DFT results

[r²SCAN+U shifted to the HSE06 gap] CaMnTi₈(PO₄)₁₂ (R-3): direct absorption onset at α = 1 μm⁻¹ = 4.26 eV, calculated absorption onset relative to the band gap = 0.11 eV, direct absorption onset at α = 10 μm⁻¹ = 4.55 eV, direct absorption coefficient at 589 nm = 0.00 per μm, maximum theoretical PV efficiency for a 0.5-micrometer-thick absorber (direct absorption only) = 0.0 %
[r²SCAN+rVV10 shifted to the HSE06 gap] Cs₂BrF (P4/nmm): direct absorption onset at α = 1 μm⁻¹ = 5.48 eV, calculated absorption onset relative to the band gap = 0.03 eV, direct absorption onset at α = 10 μm⁻¹ = 6.12 eV, direct absorption coefficient at 589 nm = 0.00 per μm, maximum theoretical PV efficiency for a 0.5-micrometer-thick absorber (direct absorption only) = 0.0 %
[r²SCAN+U shifted to the HSE06 gap] Yb₂Be₂NiSi₂O₁₀ (P2₁/c): direct absorption onset at α = 1 μm⁻¹ = 3.73 eV, calculated absorption onset relative to the band gap = 0.01 eV, direct absorption onset at α = 10 μm⁻¹ = 3.75 eV, direct absorption coefficient at 589 nm = 0.00 per μm, maximum theoretical PV efficiency for a 0.5-micrometer-thick absorber (direct absorption only) = 0.5 %
[r²SCAN+U shifted to the HSE06 gap] FrGdMo₂O₈ (P-3m1): direct absorption onset at α = 1 μm⁻¹ = 5.59 eV, calculated absorption onset relative to the band gap = 0.06 eV, direct absorption onset at α = 10 μm⁻¹ = 5.77 eV, direct absorption coefficient at 589 nm = 0.00 per μm, maximum theoretical PV efficiency for a 0.5-micrometer-thick absorber (direct absorption only) = 0.0 %
[r²SCAN shifted to the HSE06 gap] BaGd₂Sc₂O₇ (P4₂/mnm): direct absorption onset at α = 1 μm⁻¹ = 5.55 eV, calculated absorption onset relative to the band gap = 0.30 eV, direct absorption onset at α = 10 μm⁻¹ = 6.04 eV, direct absorption coefficient at 589 nm = 0.00 per μm, maximum theoretical PV efficiency for a 0.5-micrometer-thick absorber (direct absorption only) = 0.0 %
[r²SCAN shifted to the HSE06 gap] monoclinic LiYO₂: direct absorption onset at α = 1 μm⁻¹ = 6.00 eV, calculated absorption onset relative to the band gap = 0.20 eV, direct absorption onset at α = 10 μm⁻¹ = 6.85 eV, direct absorption coefficient at 589 nm = 0.00 per μm, maximum theoretical PV efficiency for a 0.5-micrometer-thick absorber (direct absorption only) = 0.0 %
[r²SCAN+rVV10 shifted to the HSE06 gap] ZnC6H2O4N2·2H2O (P-1): direct absorption onset at α = 1 μm⁻¹ = 4.06 eV, calculated absorption onset relative to the band gap = 0.46 eV, direct absorption onset at α = 10 μm⁻¹ = 4.86 eV, direct absorption coefficient at 589 nm = 0.00 per μm, maximum theoretical PV efficiency for a 0.5-micrometer-thick absorber (direct absorption only) = 0.0 %
[r²SCAN shifted to the HSE06 gap] SrZn2O3 (Immm): direct absorption onset at α = 1 μm⁻¹ = 3.72 eV, calculated absorption onset relative to the band gap = 0.73 eV, direct absorption onset at α = 10 μm⁻¹ = 4.68 eV, direct absorption coefficient at 589 nm = 0.00 per μm, maximum theoretical PV efficiency for a 0.5-micrometer-thick absorber (direct absorption only) = 0.4 %
[r²SCAN+rVV10 shifted to the HSE06 gap] NaInThBr₆ (P-31c): direct absorption onset at α = 1 μm⁻¹ = 3.95 eV, calculated absorption onset relative to the band gap = 0.38 eV, direct absorption onset at α = 10 μm⁻¹ = 4.24 eV, direct absorption coefficient at 589 nm = 0.00 per μm, maximum theoretical PV efficiency for a 0.5-micrometer-thick absorber (direct absorption only) = 0.1 %
[r²SCAN shifted to the HSE06 gap] BiZn2VO6 (P-1): direct absorption onset at α = 1 μm⁻¹ = 4.08 eV, calculated absorption onset relative to the band gap = 0.04 eV, direct absorption onset at α = 10 μm⁻¹ = 4.30 eV, direct absorption coefficient at 589 nm = 0.00 per μm, maximum theoretical PV efficiency for a 0.5-micrometer-thick absorber (direct absorption only) = 0.0 %
[r²SCAN+U shifted to the HSE06 gap] Y₂ScVO₆ (R3): direct absorption onset at α = 1 μm⁻¹ = 3.18 eV, calculated absorption onset relative to the band gap = 0.09 eV, direct absorption onset at α = 10 μm⁻¹ = 5.31 eV, direct absorption coefficient at 589 nm = 0.00 per μm, maximum theoretical PV efficiency for a 0.5-micrometer-thick absorber (direct absorption only) = 1.1 %
[r²SCAN shifted to the HSE06 gap] Bi2CuO4 (P4/ncc): direct absorption onset at α = 1 μm⁻¹ = 3.35 eV, calculated absorption onset relative to the band gap = 0.25 eV, direct absorption onset at α = 10 μm⁻¹ = 3.39 eV, direct absorption coefficient at 589 nm = 0.00 per μm, maximum theoretical PV efficiency for a 0.5-micrometer-thick absorber (direct absorption only) = 1.7 %